First-principles data

[r2SCAN meta-GGA] glassy InGaZnO₄, O atom (bonded to 2 In, 1 Ga and 1 Zn; 3.43 Å from the defect) at interstitial H (charge -1; as a hydroxyl; nearest metals Zn at 2.4 Å, Ga at 2.7 Å, In at 2.8 Å, In at 2.9 Å and Zn at 3.3 Å) (remark: not checked against measurements; a learned potential made the glass; metals trap two of the electrons, and in HSE06 such forms are almost never as stable as charge +1; includes a lasting rearrangement of the glass; without the cell's charged background, about 0.2 eV higher per unit of positive charge; with the core hole its sign may differ): initial-state O 1s binding-energy shift (relative to its element's mean in the defect-free film) = 0.34 eV, initial-state O 1s binding-energy shift (relative to the same atom without the defect) = 0.63 eV